{"compound": "Zn4SSe2Te", "space_group": "I-42m", "method": "DFT-LDA", "Debye temperature derived from elastic moduli [K]": 285.1}
{"compound": "La2Cu2In", "space_group": "Immm", "method": "DFT (PBEsol)", "Debye temperature derived from elastic moduli [K]": 193.9}
{"compound": "TaWMo2P4", "space_group": "Fmm2", "method": "DFT (PBEsol)", "Debye temperature derived from elastic moduli [K]": 518.1}
{"compound": "RuSbAs", "space_group": "Pmn21", "method": "DFT (PBEsol)", "Debye temperature derived from elastic moduli [K]": 411.0}
{"compound": "KRbAuBr3F", "space_group": "Pm", "method": "HSE06 hybrid DFT", "Debye temperature derived from elastic moduli [K]": 123.5}
{"compound": "Cs2Li2SeTe", "space_group": "P4mm", "method": "DFT (PBEsol)", "Debye temperature derived from elastic moduli [K]": 169.0}
{"compound": "SnGe3S2Se2", "space_group": "R3m", "method": "r2SCAN meta-GGA", "remark": "doubtful: it relaxed to a cell whose proportions differ from the given one's by over 8%", "Debye temperature derived from elastic moduli [K]": 220.6}
{"compound": "Zr4Mo4Al3Ga", "space_group": "Amm2", "method": "r2SCAN meta-GGA", "Debye temperature derived from elastic moduli [K]": 349.4}
{"compound": "Ca4PCl5", "space_group": "C2/m", "method": "r2SCAN meta-GGA", "Debye temperature derived from elastic moduli [K]": 286.6}
{"compound": "MgAuZn2", "space_group": "I4/mmm", "method": "DFT (PBEsol)", "Debye temperature derived from elastic moduli [K]": 259.4}
{"compound": "InGa2Al3Sb6", "space_group": "Pmm2", "method": "PET-OMAD-S (machine-learned potential)", "Debye temperature derived from elastic moduli [K]": 245.9}
{"compound": "Ta2NbCN2", "space_group": "Pm", "method": "HSE06 hybrid DFT", "Debye temperature derived from elastic moduli [K]": 579.4}